compound & space group & theory & remark & result \\
\hline
orthorhombic AgRaTe₃Y & Cmcm & r2SCAN+rVV10 & - & atomic volume 33.1 Å^3/atom \\
rhombohedral Ag₃Cl₆Ni & R3̄ & r2SCAN+U & - & shortest Ni–Cl bond length 2.41 angstrom; shortest Ag–Cl bond length 2.60 angstrom \\
Eu2TeBr2 & R-3m & r2SCAN+rVV10 & - & valence band effective density of states Nv at 300 K 3.8e+20 per cm³; energy separation to the next valence band of the same spin 0.00 eV; absolute energy difference between the majority- and minority-spin VBMs 2.25 eV \\
NbNiAl2 & P4/mmm & r2SCAN meta-GGA & metallic, and in good metals electrons carry most of the heat & carrier thermal conductivity at 300 K according to the Wiedemann–Franz law 47 W/mK; Pugh's ratio B/G 1.94; longitudinal sound velocity 6.78 km/s; transverse wave speed cT 3.75 km/s; mean sound velocity vm 4.18 km/s; T_Debye 515 K; κ_min 1.4 W/mK \\